Computed values

With DFT (r2SCAN), we obtain for the (100) facet of Ag₃₁AuF₄₀Li₈ (space group P1) a surface energy of 0.6 J/m².
Calculations on the (210) facet of Ba₂GeO₆Ti (space group Fm-3m) with DFT (r2SCAN) yield a surface energy of 0.8 J/m².
With r2SCAN+rVV10, we obtain for the (100) facet of AlAsO₄ (space group I4₁md) a surface energy of 1.3 J/m².
Calculations on the (21-31) surface of TiVMoN3 (space group R3) with DFT (PBEsol) yield a surface energy of 3.3 J/m².